Simulation summary

Task: estimate the r2SCAN meta-GGA result for the (10-12) surface of TiCuSn (P63mc) (ending in Cu over Sn and 2 Ti).
Answer: E_vac − EF 4.21 eV

Q: What does HSE06 hybrid DFT give for Mn at the Hf position in m-HfO₂?
A: The zero-phonon energy for electron capture at a centre of charge -1 is 3.06 eV, the lattice relaxation energy for electron capture by the -1 charge state is 1.57 eV, the average phonon energy ⟨ħω⟩ for electron trapping at a defect of charge -1 is 72 meV, the lower limit of the Huang-Rhys parameter for electron capture at q = -1 is 21.9, the classical NMP barrier (e⁻ capture, initial charge state -1) is 0.36 eV and the vertical emission energy for radiative electron capture by the -1 state is 1.50 eV.

Q: What does r2SCAN with HSE06 band edges give for Mn at the Ti position in monoclinic PbTi₃O₇ (P2₁/m) (reduced coordinates (0.55, 0.25, 0.9), position 2e)?
A: The (0/-1) CTL above the VBM is 1.82 eV, the (0/-1) CTL below the CBM is 1.50 eV, the (-1/-2) CTL above the VBM is 2.50 eV and the (-1/-2) CTL below the CBM is 0.82 eV.

Task: estimate the r2SCAN meta-GGA result for the monoclinic Mg₅Zn₂ (2 0 1̄) surface (C2/c) (MgZn termination above Mg).
Answer: mean of the two principal surface stresses (tension positive) 0.5 N/m

Q: What does r2SCAN with HSE06 band edges give for Eu on Sr's site in Sr2V2O7 (C2/m) (in the growth that favours it most)?
A: The midgap formation energy is -0.03 eV.

Q: What does r2SCAN with HSE06 band edges give for antisite Cu on the Tb sublattice in hexagonal Tb₃CuSiSe₇ (P6₃) (under the most favorable growth conditions for the defect) (remark: further charges may be stable)?
A: The formation energy at the VBM for charge state -1 is 2.12 eV and the formation energy at the VBM for charge state -2 is 3.16 eV.

Task: estimate the r2SCAN+rVV10 with HSE06 band edges result for a H interstitial defect in triclinic BaSb₂F₁₂ (P1̄).
Answer: (+1/0) CTL above the VBM 5.28 eV, (+1/0) CTL below the CBM 2.11 eV, (0/-1) CTL above the VBM 5.39 eV and (0/-1) CTL below the CBM 2.00 eV

Q: What does r2SCAN meta-GGA give for orthorhombic Bi₂MoO₆ (Cmce)?
A: The nearest-neighbour bond length d(Mo–O) is 1.87 angstrom and the nearest-neighbour bond length d(Bi–O) is 2.23 angstrom.

Task: estimate the r2SCAN meta-GGA result for the tetragonal LaRu₂GeP (1 0 1) surface (I4mm) (Ru termination above P).
Answer: E_vac − EF 4.64 eV

Q: What does HSE06 hybrid DFT give for a complex of P at the C position and F at the C position in 4H-SiC (remark: shallow levels aren't counted)?
A: The lowest stable q is 0 e.

Q: What does HSE06 hybrid DFT give for the (11-20) surface of MnIn2SnO6 (R3) (ending in O over O, O and MnIn2Sn, from the bulk band edges)?
A: The E_vac − E_CBM is 5.18 eV.

Task: estimate the HSE06 hybrid DFT result for the monoclinic CsAuCl₄ (0 0 1) surface (C2/c) (half a layer of Cs termination above Cl, from the bulk band edges).
Answer: E_vac − E_VBM 7.13 eV

Q: What does r2SCAN meta-GGA give for the tetragonal BaCuTeF (1 0 2) surface (P4/nmm) (CuF termination above BaTe)?
A: The position of filled surface states above the valence band edge is 0.26 eV and the mean of the two principal surface stresses (tension positive) is 0.5 N/m.

Q: What does HSE06 hybrid DFT give for a complex of a H interstitial defect and substitutional Be in cubic C (Fd3̄m)?
A: The (0/-1) CTL above the VBM is 0.77 eV and the (0/-1) CTL below the CBM is 4.53 eV.

Q: What does r2SCAN with HSE06 band edges give for a Si monovacancy in chalcopyrite BeSiAs₂ (under the most favorable growth conditions for the defect) (remark: further charges may be stable)?
A: The formation energy at the VBM for charge state +2 is 1.93 eV, the formation energy at the VBM for charge state +1 is 1.96 eV, the formation energy at the VBM for charge state 0 is 2.43 eV, the formation energy at the VBM for charge state -1 is 3.79 eV, the formation energy at the VBM for charge state -2 is 4.94 eV and the formation energy at the VBM for charge state -3 is 6.54 eV.

Q: What does r2SCAN meta-GGA give for the (10-10) surface of silver subfluoride (Ag2F) (P-3m1) (ending in Ag over F)?
A: The E_vac − EF is 4.89 eV.

Task: estimate the HSE06 hybrid DFT result for Ga on Al's site next to Hf on Al's site in theta-Al2O3 (C2/m) (remark: shallow levels aren't counted).
Answer: highest charge state in which the defect is stable 1 e and lowest stable q -1 e

Q: What does HSE06 hybrid DFT give for the (0 0 1) surface of orthorhombic CoFeO(PO₄) (Pnma) (2 O termination above Fe, from the bulk band edges)?
A: The E_vac − E_VBM is 7.18 eV.

Task: estimate the r2SCAN meta-GGA result for the orthorhombic TaCoSi (0 0 1) surface (Pnma) (Co termination above Si).
Answer: mean of the two principal surface stresses (tension positive) 3.0 N/m

Q: What does r2SCAN with HSE06 band edges give for Mn at the Ca position in β-Ca₂SiO₄ (reduced coordinates (0.02, 0.0, 0.3), position 4e)?
A: The number of unpaired spins in charge state +2 is 3, the number of unpaired spins in charge state +1 is 4, the number of unpaired spins in charge state 0 is 5 and the number of unpaired spins in charge state -3 is 4.

Q: What does DD-RSH-CAM give for Te vacancy in beta-As2Te3 (R-3m) (site 6c at 0 0 0.22) (remark: further charges may be stable)?
A: The (+2/0) CTL above the VBM is 0.28 eV and the (+2/0) CTL below the CBM is 0.08 eV.

Task: estimate the r2SCAN meta-GGA result for the monoclinic InCr₅Se₈ (4 0 1̄) surface (Cm) (Se termination above Cr, Se, 2 Se, Cr and In, from the bulk band edges).
Answer: E_vac − E_VBM 5.58 eV

Task: estimate the HSE06 hybrid DFT result for the (110) surface of Ca2BiO2(AsO4) (Cmc21) (ending in O over CaO, from the bulk band edges).
Answer: E_vac − E_VBM 6.07 eV

Q: What does r2SCAN+rVV10 give for a neutral O monovacancy in trigonal HfMo₂O₈ (P3̄1c) (12i, frac. coords. 0.05 0.36 0.8, μ_O at the O-rich limit)?
A: The defect formation enthalpy ΔHf is 4.57 eV.

Q: What does HSE06 hybrid DFT give for a complex of a S monovacancy and Se at the S position in 2H-MoS₂ (P6₃/mmc)?
A: The E_bind (Fermi level at the valence band maximum, positive means attraction) is 0.02 eV, the E_bind (Fermi level in the middle of the gap, positive means attraction) is 0.02 eV and the E_bind (neutral defects, positive means attraction) is 0.02 eV.

Q: What does r2SCAN with HSE06 band edges give for Sb at the Al position in 2H-AlN (under the most favorable growth conditions for the defect)?
A: The formation energy at the VBM for charge state -4 is 26.72 eV.

Q: What does r2SCAN+rVV10 with HSE06 band edges give for antisite Se on the In sublattice in orthorhombic SrIn₂Se₄ (Fddd) (Wyckoff site 32h, x = 0.09, y = 0.0, z = 0.95) (remark: further charges may be stable)?
A: The number of unpaired spins in charge state +3 is 0.00, the number of unpaired spins in charge state +1 is 0.00, the number of unpaired spins in charge state 0 is 1, the number of unpaired spins in charge state -1 is 0.00 and the number of unpaired spins in charge state -3 is 0.00.

Task: estimate the r2SCAN+rVV10 result for a neutral S monovacancy in rhombohedral La₈PTe₄S₃ (R3̄m) (S-rich limit).
Answer: unrelaxed E_form 5.67 eV

Q: What does r2SCAN with HSE06 band edges give for an O monovacancy in breyite (CaSiO₃) (most favourable growth environment for this defect, position 2i, (x, y, z) = (0.41, 0.38, 0.41)) (remark: further charges may be stable)?
A: The midgap formation energy is 1.31 eV.

Task: estimate the r2SCAN meta-GGA result for the orthorhombic Ca₅In₂N₄ (0 1 0) surface (Cmce) (half a layer of Ca termination above InN).
Answer: E_vac − EF 3.13 eV

Q: What does HSE06 hybrid DFT give for the brannerite-type MgV₂O₆ (0 0 1) surface (C2/m) (O termination above V, from the bulk band edges)?
A: The E_vac − E_CBM is 3.97 eV.

Q: What does r2SCAN meta-GGA give for the monoclinic Mg₈ZnGa₂ (0 1 0) surface (C2/m) (Mg₈ZnGa₂ termination above Mg₈ZnGa₂)?
A: The surface energy σ is 0.78 J/m^2.